DFT results

ωB97X-D3(BJ) run on the transition state of the gas-phase silylation Ru(Me-amd)2(CO)2 + SiH4 → Ru(Me-amd)(SiH3)(CO)2 + HMe-amd, singlet path; HMe-amd: N,N'-dimethylacetamidine, Me-amd: N,N'-dimethylacetamidinate finished: H-N distance (forming bond) = 1.83 Å, H-N Mayer bond order (forming bond) = 0.04
ωB97X-D3(BJ) run on reactant complex of the gas-phase reaction Mo(cyclo[CH2CHCHCHCHCHCH])(CO)2 + cyclo[NHSiH2NHSiH2] → MoH(cyclo[CH2CHCHCHCHCHCH])(cyclo[NSiH2NHSiH2])(CO)2, singlet; second reactant: a molecular model of a silazane ring of two Si; surface modeled: silicon nitride finished: H-N distance (bond that the reaction breaks) = 1.00 Å, H-N Mayer bond order (bond that the reaction breaks) = 0.94, Mo-H distance (bond that the reaction forms) = 4.11 Å, Mo-H Mayer bond order (bond that the reaction forms) = 0.00, Mo-N distance (bond that the reaction forms) = 3.60 Å, Mo-N Mayer bond order (bond that the reaction forms) = 0.00
ωB97X-D3(BJ) run on transition state of the gas-phase reaction Mo(MeCp)(CO)(NO) + cyclo[NHSiH2NHSiH2] → MoH(cyclo[NSiH2NHSiH2])(MeCp)(CO)(NO), singlet path; second reactant: a molecular model of a silazane ring of two Si; surface modeled: silicon nitride finished: H-N distance (breaking bond) = 1.52 Å, H-N Mayer bond order (breaking bond) = 0.17, Mo-H distance (forming bond) = 1.72 Å, Mo-H Mayer bond order (forming bond) = 0.56, Mo-N distance (forming bond) = 2.13 Å, Mo-N Mayer bond order (forming bond) = 0.50
r²SCAN run on tetragonal copper dialuminide [#140], pair of hydrogen and nitrogen interstitials, modelled in a 96-site supercell of the θ phase finished: H-N distance (in the most stable configuration found) = 2.94 Å
ωB97X-D3(BJ) run on gas-phase reaction CH3CH2OH + Si(NH2)4 → NH3 + Si(NH2)3(OCH2CH3), second reactant: a molecular model of an amino group; surface modeled: silicon nitride finished: H-N distance (new bond in the first product) = 1.01 Å, H-N Mayer bond order (new bond in the first product) = 1.00, Si-O distance (new bond in the second product) = 1.65 Å, Si-O Mayer bond order (new bond in the second product) = 1.14, Hirshfeld charge on the Si in the second product = 0.48 e
ωB97X-D3(BJ) run on the gas-phase reaction Al(CH3)3 + cyclo[NHSiH2NHSiH2] → Al(cyclo[NSiH2NHSiH2])(CH3)2 + CH4, second reactant: a molecular model of a silazane ring of two Si; surface modeled: silicon nitride (remark: a structure keeps a stray imaginary mode) finished: H-N distance (reacting bond in the second reactant) = 1.00 Å, H-N Mayer bond order (reacting bond in the second reactant) = 0.96
ωB97X-D3(BJ) run on transition state of the gas-phase reaction Si(CH3)3(NHSi(CH3)3) + Si(OH)(OSiH3)3 → Si(CH3)3(OSi(OSiH3)3) + Si(CH3)3(NH2), singlet path; second reactant: a molecular model of a lone silanol; surface modeled: silica finished: H-N distance (forming bond) = 1.04 Å, H-N Mayer bond order (forming bond) = 0.83
ωB97X-D3(BJ) run on transition state of the gas-phase reaction HN(CH3)2 + Si(NH2)4 → NH3 + Si(NH2)3(N(CH3)2), singlet path; second reactant: a molecular model of an amino group; surface modeled: silicon nitride finished: H-N distance (breaking bond) = 1.26 Å, H-N Mayer bond order (breaking bond) = 0.45, Si-N distance (breaking bond) = 2.07 Å, Si-N Mayer bond order (breaking bond) = 0.67, H-N distance (forming bond) = 1.32 Å, H-N Mayer bond order (forming bond) = 0.47
ωB97X-D3(BJ) run on gas-phase reaction MoO2Br2 + cyclo[NHSiH2NHSiH2] → MoO(cyclo[NSiH2NHSiH2])(OH)Br2, second reactant: a molecular model of a silazane ring of two Si; surface modeled: silicon nitride (remark: a structure keeps a stray imaginary mode) finished: H-N distance (reacting bond in the second reactant) = 1.00 Å, H-N Mayer bond order (reacting bond in the second reactant) = 0.96
ωB97X-D3(BJ) run on the product complex of the gas-phase silylation SiH3N(CH3)2 + SiHCl3 → SiH3SiCl3 + HN(CH3)2, singlet finished: H-N distance (bond that the reaction forms) = 1.01 Å, H-N Mayer bond order (bond that the reaction forms) = 0.95
ωB97X-D3(BJ) run on reactant complex of the gas-phase protolysis Si(CH3)3(N(CH3)2) + HCl → SiCl(CH3)3 + HN(CH3)2, singlet spin state finished: H-N distance (bond that the reaction forms) = 1.14 Å, H-N Mayer bond order (bond that the reaction forms) = 0.60
ωB97X-D3(BJ) run on the gas-phase reaction NH3 + Si(CH3)(OSiH3)3 → CH4 + Si(NH2)(OSiH3)3, second reactant: a molecular model of a methyl; surface modeled: a low-k organosilicate finished: H-N distance (reacting bond in the first reactant) = 1.01 Å, H-N Mayer bond order (reacting bond in the first reactant) = 1.00, Si-C distance (reacting bond in the second reactant) = 1.84 Å, Si-C Mayer bond order (reacting bond in the second reactant) = 1.22, Hirshfeld charge on the Si at the reaction site in the second reactant = 0.57 e
ωB97X-D3(BJ) run on product complex of the gas-phase reaction Hf(N(CH3)2)3Cp + cyclo[NHSiH2NHSiH2] → Hf(cyclo[NSiH2NHSiH2])(N(CH3)2)2Cp + HN(CH3)2, singlet; second reactant: a molecular model of a silazane ring of two Si; surface modeled: silicon nitride finished: H-N distance (bond that the reaction forms) = 1.02 Å, H-N Mayer bond order (bond that the reaction forms) = 0.91
ωB97X-D3(BJ) run on transition state of the gas-phase silylation Al(N(CH3)2)3 + SiH4 → Al(N(CH3)2)2(SiH3) + HN(CH3)2, singlet PES finished: H-N distance (forming bond) = 1.40 Å, H-N Mayer bond order (forming bond) = 0.29
ωB97X-D3(BJ) run on product complex of the gas-phase protolysis Nb((CH3)3CN)(N(CH3)2)3 + HCl → Nb((CH3)3CN)(N(CH3)2)2Cl + HN(CH3)2, singlet spin state finished: H-N distance (bond that the reaction forms) = 1.02 Å, H-N Mayer bond order (bond that the reaction forms) = 0.94